First-principles data

According to r²SCAN with HSE06's shift, glassy HfSrOx (Hf:Sr = 89:11) (remark: a learned potential made the glass) has a computed Tauc gap of 5.54 eV and a refractive index at 633 nm of 2.031.
At the r²SCAN+rVV10 level, glassy hafnium titanium oxide (Ti/(Hf+Ti) = 0.33) (remark: a learned potential made the glass) shows a density of 7.797 g/cm³, a Young's modulus of 146 GPa, a mean coordination of the cations of 6.24, a mean bond length of 2.060 Å and a formation energy of -3.59 eV/atom.
At the r²SCAN with HSE06's shift level, glassy Hf₀.₃In₀.₃Sn₀.₂Zn₀.₂Ox (remark: a learned potential made the glass) shows a refractive index at 633 nm of 2.063.
According to r²SCAN with HSE06's shift, glassy Ta₀.₇Ba₀.₁₇Ge₀.₁₃Ox (remark: a learned potential made the glass) has a computed Tauc gap of 4.79 eV and a refractive index at 633 nm of 1.983.
At the r²SCAN with HSE06's shift level, glassy Ge–Sb–Se (28 at.% Ge, 36 at.% Sb and 36 at.% Se) (remark: a learned potential made the glass; this method failed a lab check: Tauc gap, between like materials) shows a computed Tauc gap of 0.512 eV.
At the DFT-r2SCAN level, glassy Al₀.₆₅Si₀.₁₃Hf₀.₁₂Sr₀.₁Ox (remark: a learned potential made the glass) shows a static dielectric constant of 9.77.
At the r²SCAN+rVV10 level, amorphous Hf58La28Al14 oxynitride with 10% N (remark: a learned potential made the glass) shows a density of 7.650 g/cm³, a Young's modulus of 111 GPa, a mean coordination of the cations of 6.02, a mean bond length of 2.200 Å and a formation energy of -3.46 eV/atom.
At the r²SCAN with HSE06's shift level, glassy Zn₀.₆Si₀.₂₂Sn₀.₁₈Ox (remark: a learned potential made the glass) shows a refractive index at 633 nm of 1.870.